{"formula": "Ba4NiZn3", "sg": "Pmm2", "xc": "DFT-r2SCAN", "Ba 5d projected DOS at the Fermi level (states/eV per Ba atom)": 0.98, "Ni 3d projected DOS at the Fermi level (states/eV per Ni atom)": 0.32, "Zn 3d projected DOS at the Fermi level (states/eV per Zn atom)": 0.007}
{"formula": "monoclinic Ti₈Ge₂Sb", "sg": "C2/m", "xc": "DFT-r2SCAN", "Ti 3d projected DOS at the Fermi level (states/eV per Ti atom)": 0.94, "Ge 4s projected DOS at the Fermi level (states/eV per Ge atom)": 0.014, "Ge 4p projected DOS at the Fermi level (states/eV per Ge atom)": 0.11, "Sb 5s projected DOS at the Fermi level (states/eV per Sb atom)": 0.006, "Sb 5p projected DOS at the Fermi level (states/eV per Sb atom)": 0.062}
{"formula": "AgV2S4", "sg": "C2/m", "xc": "DFT-r2SCAN", "Ag 4d projected DOS at the Fermi level (states/eV per Ag atom)": 0.057, "V 3d projected DOS at the Fermi level (states/eV per V atom)": 1.00, "S 3p projected DOS at the Fermi level (states/eV per S atom)": 0.13}
{"formula": "orthorhombic InSr₂Ge", "sg": "Amm2", "xc": "DFT-r2SCAN", "Sr 4d projected DOS at the Fermi level (states/eV per Sr atom)": 0.26, "In 5s projected DOS at the Fermi level (states/eV per In atom)": 0.010, "In 5p projected DOS at the Fermi level (states/eV per In atom)": 0.39, "Ge 4s projected DOS at the Fermi level (states/eV per Ge atom)": 0.002, "Ge 4p projected DOS at the Fermi level (states/eV per Ge atom)": 0.16}